Simulation summary

When Ta on Zr's site next to interstitial O in monoclinic ZrO2 [P21/c] (charge 0, spin 1/2, about C1 symmetry, nucleus: Zr with 8 O at 2.05 to 2.39 Å, 2.19 Å from the atom with the most spin) is calculated with r²SCAN on HSE06 geometries (remark: this charge is never the stable one; the isotropic part is numerically unsure by about 3 MHz; the isotropic part lacks core polarization; in a test radical the isotropic part was over 25% off the all-electron value), the a_iso(⁹¹Zr) is 10.8 MHz.